A (11-20) slab of Ga3P2As [P3m1] (slab thickness = 5.9 Å) was studied in DFT (PBEsol), where its electron affinity equals 4.92 eV.